First-principles data

1. Si(100)-(2×1) surface made up of H–Si–Si–OH dimers with all OH groups on one side of the row, loss peak (mostly the Si-H stretch of SiH bonded to three Si) in the infrared difference spectrum (after less before, reacting groups only, field normal to the surface, 20 cm-1 line width) of the step O-H* + HfCl4 → O-HfCl3* + HCl, supercell cross-section 1.2 nm²: r²SCAN+rVV10 (remark: the product may have lower forms) harmonic normal-mode frequency 2149 cm^-1
2. chlorinated α-Al2O3(0001), with 5.1 terminal Cl and 5.1 bridging OH per nm², band of the antisymmetric Al-O stretch of OH bonded to three Al (mixed with the skeletal bend at OH bonded to three Al; motion of the slab's own bonds; 7 modes per cell), 1.4 nm² cell: PBEsol (remark: such values missed their lab check in r2SCAN+rVV10) mean harmonic wavenumber weighted by IR intensity 629 cm^-1
3. α-cristobalite SiO2(101) with 4.9 single silanols per nm², band of the antisymmetric C-H stretch of CH3 bonded to N (the lower in wavenumber of 2 such; 5 modes per cell) at the reacting site before the step O-Hf(C5H5)(NMe2)2* → O-HfH(C5H5)(NMe2)* + MeN=CH2 (earlier: HfCp(NMe2)3 binds at O-H and loses NMe2 as HNMe2), 1.6 nm² cell: r²SCAN+rVV10 (remark: such values missed their lab check in r2SCAN+rVV10) mean harmonic wavenumber weighted by IR intensity 3005 cm^-1, anharmonic wavenumber estimated from a Morse potential 2873 cm^-1, harmonic frequency with H replaced by D 2225 cm^-1
4. monoclinic ZrO2 [P21/c], Si on Zr's site next to interstitial H, charge -1, C1 symmetry, local vibrational mode: the 4th highest of 6, a bend or wag of H across its bond to Si: r²SCAN (remark: its lab check passed, but had no case like this) mode frequency (harmonic) 916 cm^-1, ω_harm (defect ²⁸Si → ³⁰Si) 908 cm^-1, harmonic wavenumber after ¹⁶O → ¹⁸O isotopic substitution of one oxygen atom 1.63 Å from the defect's silicon 908 cm^-1
5. Ge(100)-(2×1) with the dangling bond of each dimer atom saturated by H, band of the N-C stretch of CH3 bonded to N (mixed with the C-C stretch of CH3 bonded to C; skeletal bend at Hf bonded to Ge and three N; the lower in wavenumber of 2 such; 3 modes per cell) at the reacting site after the step Ge-H* + Hf(NEtMe)4 → Ge-Hf(NEtMe)3* + HNEtMe, supercell cross-section 1.3 nm²: PBEsol (remark: the product may have lower forms) mean harmonic wavenumber weighted by IR intensity 1004 cm^-1
6. gaseous AuF2, name: gold difluoride: ωB97X-D3(BJ) harmonic wave number ν̃ of vibration 1 of 4 in order of increasing energy 134 cm^-1, harmonic wave number ν̃ of vibration 2 of 4 in order of increasing energy 137 cm^-1, harmonic wave number ν̃ of vibration 3 of 4 in order of increasing energy 535 cm^-1, harmonic wave number ν̃ of vibration 4 of 4 in order of increasing energy 676 cm^-1
7. β-trisilicon tetranitride, silicon–oxygen defect pair (Si_N–O_N), charge -2, C1 symmetry, local vibrational mode: the only one, in a phonon gap: RPBE at r²SCAN's lattice (remark: its lab check passed, but had no case like this; may lie within the host's longitudinal optical band) mode frequency (harmonic) 733 cm^-1
8. wurtzite aluminium nitride, hydrogen–zinc defect pair (H_i–Zn_Al), charge 0, C3v symmetry, local vibrational mode: the only one, mainly a stretch of N-H: RPBE at r²SCAN's lattice mode frequency (harmonic) 3443 cm^-1